Simulation summary

Within detailed balance with unit sticking on rev-vdW-DF2, CH4 adsorbed on η2-CuAl(001) terminated by Al and Cu (axes b < c < a) (remark: this method missed its lab check on binding energies) is found to have a base-10 logarithm of the desorption rate constant in s⁻¹ at 200 °C of 11.1, a base-10 logarithm of the desorption rate constant in s⁻¹ at 300 °C of 11.2 and a base-10 logarithm of the desorption rate constant in s⁻¹ at 400 °C of 11.2. Within detailed balance with unit sticking on optB88-vdW//rev-vdW-DF2, CH3CH2CH3 adsorbed on Al-terminated D023-ZrAl3(110) (remark: the same calculation in rev-vdW-DF2 missed its lab check on binding energies) is found to have a base-10 logarithm of the desorption rate constant in s⁻¹ at 200 °C of 11.6, a base-10 logarithm of the desorption rate constant in s⁻¹ at 300 °C of 12.1 and a base-10 logarithm of the desorption rate constant in s⁻¹ at 400 °C of 12.4.